{"compound": "CdHg3Se8Zn4", "space_group": "R3m", "method": "MACE-MPA-0 (machine-learned potential)", "θ_D^el [K]": 182.8}